Computed values

PET-OMat-S (machine-learned potential) run on Mn2Ga2Sn (P-3m1), (10-10) surface, 7.5 Å film finished: E_surf = 1.1 J/m²